Compound, Space group, Functional, Result
YMg9Ag3 intermetallic, "C2/m, monoclinic", "phonons alone in r2SCAN, at 300 K", electron MFP at 300 K 9.2 nm
L12 Ni3Ge, -, "phonons alone in PBEsol, at 300 K", electron MFP at 300 K 12.5 nm
Zr5C3As2, R-3m, "phonons alone in r2SCAN, at 300 K", electron MFP at 300 K 4.8 nm; intrinsic (phonon-limited) resistivity ρ at 300 K 35.12 μΩ-cm
AuZnGa intermetallic, "F-43m, cubic", "the Boltzmann equation for a metal (on r2SCAN's electron-phonon coupling, with PBEsol's spin-orbit correction)", "electron MFP at 300 K 9.3 nm; ρph(300 K) from r2SCAN with any SOC correction 9.67 μΩ-cm; r2SCAN resistivity of a square wire of width 8 nm at 300 K, including any spin-orbit correction 20.0 μΩ-cm; Drude relaxation time at 300 K (r2SCAN, with any spin-orbit correction) 6.9 fs; ratio of worst-direction to best-direction resistivity in r2SCAN, after any SOC correction 1.00; lowest principal value of ρe-ph at 300 K from r2SCAN with any correction for spin-orbit interaction 9.67 μΩ-cm"
LiGa, Fd-3m, "phonons alone in PBEsol, at 300 K", electron MFP at 300 K 25.6 nm
Zr2CO, "C2/c, monoclinic", "phonons alone in r2SCAN, at 300 K", electron MFP at 300 K 6.0 nm
TaMo8 intermetallic, "I4/mmm, tetragonal", "the Boltzmann equation for a metal (on r2SCAN's electron-phonon coupling, with PBEsol's spin-orbit correction)", "electron MFP at 300 K 14.2 nm; intrinsic (phonon-limited) resistivity ρ at 300 K 6.59 μΩ-cm; r2SCAN resistivity of a square wire of width 8 nm at 300 K, including any spin-orbit correction 14.4 μΩ-cm; Drude relaxation time at 300 K (r2SCAN, with any spin-orbit correction) 15.1 fs; ratio of worst-direction to best-direction resistivity in r2SCAN, after any SOC correction 1.17; lowest principal value of ρe-ph at 300 K from r2SCAN with any correction for spin-orbit interaction 5.97 μΩ-cm"
palladium selenide (Pd3Se2), "R32, rhombohedral", "phonons alone in PBEsol, at 300 K", electron MFP at 300 K 10.3 nm
CaMgAu intermetallic, "Pnma, orthorhombic", "the Boltzmann equation for a metal (on r2SCAN's electron-phonon coupling, with PBEsol's spin-orbit correction)", "electron MFP at 300 K 10.0 nm; ρph(300 K) from r2SCAN with any SOC correction 19.93 μΩ-cm; r2SCAN resistivity of a square wire of width 8 nm at 300 K, including any spin-orbit correction 28.0 μΩ-cm; Drude relaxation time at 300 K (r2SCAN, with any spin-orbit correction) 14.9 fs; ratio of worst-direction to best-direction resistivity in r2SCAN, after any SOC correction 1.55; lowest principal value of ρe-ph at 300 K from r2SCAN with any correction for spin-orbit interaction 16.50 μΩ-cm"
Heusler Ni2TiIn, -, "phonons alone in PBEsol, at 300 K", electron MFP at 300 K 1.9 nm
CeMg2Si2-type BaPd2As2, -, "phonons alone in PBEsol, at 300 K", electron MFP at 300 K 6.2 nm
CaCu2Al3, P6/mmm, "phonons alone in PBEsol, at 300 K", electron MFP at 300 K 16.9 nm
DyCd2 intermetallic, "P6/mmm, hexagonal", "phonons alone in PBEsol, at 300 K", electron MFP at 300 K 5.5 nm
barium palladium germanide (BaPdGe), "P2_13, cubic", "phonons alone in PBEsol, at 300 K", electron MFP at 300 K 9.8 nm
Ag6ZnSn, Amm2, "phonons alone in r2SCAN, at 300 K", electron MFP at 300 K 13.4 nm
scandium zirconium telluride (ScZr2Te4), "C2/m, monoclinic", "phonons alone in PBEsol, at 300 K", electron MFP at 300 K 3.0 nm
TmPdGa intermetallic, "Pnma, orthorhombic", "phonons alone in r2SCAN, at 300 K", electron MFP at 300 K 4.43 nm; ρph(300 K) from r2SCAN with any SOC correction 36.10 μΩ-cm
titanium indium nitride (Ti2InN), "P6_3/mmc, hexagonal", "phonons alone in r2SCAN, at 300 K", electron MFP at 300 K 6.67 nm
Ru2Al3 intermetallic, "I4/mmm, tetragonal", "phonons alone in PBEsol, at 300 K", electron MFP at 300 K 21.2 nm
Zr2SbO2, "I4/mmm, tetragonal", "phonons alone in PBEsol, at 300 K", electron MFP at 300 K 7.5 nm
Ti5Al2C3 MAX phase, -, "phonons alone in r2SCAN, at 300 K", electron MFP at 300 K 12.2 nm; intrinsic (phonon-limited) resistivity ρ at 300 K 15.58 μΩ-cm
NiBe2 intermetallic, "Fddd, orthorhombic", "phonons alone in PBEsol, at 300 K", electron MFP at 300 K 12.9 nm
A15 V3As, -, "phonons alone in r2SCAN, at 300 K", electron MFP at 300 K 3.7 nm; intrinsic (phonon-limited) resistivity ρ at 300 K 75.23 μΩ-cm
calcium indium nitride (Ca2InN), "Cmcm, orthorhombic", "phonons alone in PBEsol, at 300 K", electron MFP at 300 K 4.2 nm
Zr2MoIn intermetallic, "P4/mmm, tetragonal", "phonons alone in PBEsol, at 300 K", electron MFP at 300 K 5.4 nm
Y2SbTe, "P4/mmm, tetragonal", "the Boltzmann equation for a metal (on r2SCAN's electron-phonon coupling, with PBEsol's spin-orbit correction)", "electron MFP at 300 K 8.7 nm; intrinsic (phonon-limited) resistivity ρ at 300 K 23.68 μΩ-cm; r2SCAN resistivity of a square wire of width 8 nm at 300 K, including any spin-orbit correction 35.3 μΩ-cm; Drude relaxation time at 300 K (r2SCAN, with any spin-orbit correction) 10.7 fs; ratio of worst-direction to best-direction resistivity in r2SCAN, after any SOC correction 1.13; lowest principal value of ρe-ph at 300 K from r2SCAN with any correction for spin-orbit interaction 21.86 μΩ-cm"
calcium scandium platinum phosphide (Ca2ScPt7P3), "I-4m2, tetragonal", "phonons alone in PBEsol, at 300 K", electron MFP at 300 K 6.8 nm
Hf2ZrC2, C2/m, "phonons alone in PBEsol, at 300 K", electron MFP at 300 K 9.8 nm
niobium gallium carbide (Nb3GaC2), "P6_3/mmc, hexagonal", "phonons alone in r2SCAN, at 300 K", electron MFP at 300 K 5.0 nm; intrinsic (phonon-limited) resistivity ρ at 300 K 63.87 μΩ-cm
BaPtAs2, Cmcm, "phonons alone in PBEsol, at 300 K", electron MFP at 300 K 6.9 nm
Ti5C3As2, "R-3m, rhombohedral", "phonons alone in r2SCAN, at 300 K", electron MFP at 300 K 3.2 nm; intrinsic (phonon-limited) resistivity ρ at 300 K 50.62 μΩ-cm
Sc2BiS, R-3m, "the Boltzmann equation for a metal (on r2SCAN's electron-phonon coupling, with PBEsol's spin-orbit correction)", "electron MFP at 300 K 3.4 nm; intrinsic (phonon-limited) resistivity ρ at 300 K 59.10 μΩ-cm; r2SCAN resistivity of a square wire of width 8 nm at 300 K, including any spin-orbit correction 62.2 μΩ-cm; Drude relaxation time at 300 K (r2SCAN, with any spin-orbit correction) 7.3 fs; ratio of worst-direction to best-direction resistivity in r2SCAN, after any SOC correction 2.82; lowest principal value of ρe-ph at 300 K from r2SCAN with any correction for spin-orbit interaction 46.40 μΩ-cm"